crystal & space group & theory & result & measured \\
\hline
trigonal LiCu$_{2}$P & P$\bar{3}$m1 & r²SCAN & ρ 5.29 g cm⁻³; signed distance to the hull of all other phases (positive above) 45 meV atom⁻¹; crystal binding energy relative to isolated atoms 3.52 eV/atom; N(E$_{F}$) 0.10 per eV per atom & - \\
monoclinic AlVO$_{2}$F$_{4}$ & Pc & r2SCAN+rVV10 & ρ 3.50 g cm⁻³; signed distance to the hull of all other phases (positive above) 23 meV atom⁻¹; crystal binding energy relative to isolated atoms 5.51 eV/atom & - \\
rhombohedral Au$_{4}$Hg$_{2}$Tl & R$\bar{3}$m & r²SCAN & ρ 14.81 g cm⁻³; signed distance to the hull of all other phases (positive above) 38 meV atom⁻¹; crystal binding energy relative to isolated atoms 2.38 eV/atom; N(E$_{F}$) 0.35 per eV per atom & - \\
tetragonal Rh$_{2}$TlP$_{2}$ & I4/mmm & r²SCAN & ρ 7.84 g cm⁻³; signed distance to the hull of all other phases (positive above) 84 meV atom⁻¹; crystal binding energy relative to isolated atoms 4.50 eV/atom; N(E$_{F}$) 0.33 per eV per atom & - \\
orthorhombic YbPdSn & Pnma & r²SCAN & ρ 10.01 g cm⁻³; signed distance to the hull of all other phases (positive above) -79 meV atom⁻¹; crystal binding energy relative to isolated atoms 4.02 eV/atom; N(E$_{F}$) 0.91 per eV per atom & - \\
Li2PdAs & Fm-3m & r²SCAN & ρ 5.96 g cm⁻³; crystal binding energy relative to isolated atoms 3.06 eV/atom; N(E$_{F}$) 0.314 per eV per atom & - \\
rhombohedral BaLuTe$_{2}$ & R$\bar{3}$m & r2SCAN+rVV10 & ρ 7.03 g cm⁻³; signed distance to the hull of all other phases (positive above) 38 meV atom⁻¹; crystal binding energy relative to isolated atoms 4.65 eV/atom; N(E$_{F}$) 0.43 per eV per atom & - \\
monoclinic BS$_{2}$ (boron disulfide) & Cm & r²SCAN & ρ 1.82 g cm⁻³; signed distance to the hull of all other phases (positive above) 28 meV atom⁻¹; crystal binding energy relative to isolated atoms 4.46 eV/atom & BS2 (phase not stated): density = 1.96 g/cm³ \\
LiSr2AgH6 & P4/mmm & r²SCAN & ρ 4.14 g cm⁻³; signed distance to the hull of all other phases (positive above) 67 meV atom⁻¹; crystal binding energy relative to isolated atoms 2.64 eV/atom & - \\
tetragonal Na$_{4}$GaGe & P4/nmm & r²SCAN & ρ 2.18 g cm⁻³; signed distance to the hull of all other phases (positive above) 83 meV atom⁻¹; N(E$_{F}$) 0.29 per eV per atom & - \\
tetragonal K$_{5}$La$_{4}$Si$_{4}$O$_{16}$F & I$\bar{4}$ & r²SCAN & ρ 4.36 g cm⁻³; signed distance to the hull of all other phases (positive above) -13 meV atom⁻¹; crystal binding energy relative to isolated atoms 6.02 eV/atom & - \\
trigonal Ba$_{2}$H$_{3}$Br & P$\bar{3}$m1 & r²SCAN & ρ 4.53 g cm⁻³; signed distance to the hull of all other phases (positive above) -2 meV atom⁻¹; crystal binding energy relative to isolated atoms 3.23 eV/atom & - \\